Computed values

compound, system, theory, remark, log10 of the uptake rate on Mo(110) over that on hydroxylated Si3N4 (150 °C), log10 of the uptake rate on Mo(110) over that on hydroxylated Si3N4 (250 °C), log10 of the uptake rate on Mo(110) over that on hydroxylated Si3N4 (350 °C)
bare Mo(110) against β-Si₃N₄(0001) with OH and NH densities of 6.0 and 6.0 nm⁻², "initial uptake of tetrakis(dimethylamido)molybdenum with no inhibitor, precursor at 10 Pa", transition-state theory on r2SCAN+rVV10 (no better than guessing on published processes), "this method missed its lab check on sticking probabilities; first steps on ideal surfaces, not a film's selectivity; the slab has a lower form; this approach missed its lab check on selectivity; uptake on Mo(110) may be too high; uptake on hydroxylated Si3N4 is rough", 4.1, 4.8, 5.3